Computed values

We ran r²SCAN+rVV10 on the reaction O-H* + Si(OEt)4 → O-Si(OEt)3* + EtOH (first ligand exchange) on amorphous SiO2 with 4.1 OH groups per square nanometer (1.45 nm² cell) (remark: this method missed its lab check on barriers; one patch of a glass that a learned potential made) and found that its activation energy with respect to the adsorbed reactant is 1.36 eV, its saddle-point energy relative to the separated reactants is -0.15 eV and its Ea,rev (from adsorbed products) is 1.36 eV. We ran rev-vdW-DF2//r²SCAN+rVV10 on the reaction O-H* + O-Hf(NEtMe)3* → (O)2Hf(NEtMe)2* + HNEtMe (later ligand exchange; following O-H* + Hf(NEtMe)4 → O-Hf(NEtMe)3* + HNEtMe; the grafted Hf is bonded to one O of the surface) on 2×1-reconstructed Si(100) with OH and H sharing each dimer and no alternation of the OH side along the row (1.18 nm² cell) (remark: r2SCAN+rVV10 missed its lab check on barriers; may be largely strain) and found that its Ea is 0.19 eV, its Ea,rev (from adsorbed products) is 1.10 eV and its energetic span δE, max(Ej − Ei) with state j after state i, desorption included is 0.87 eV.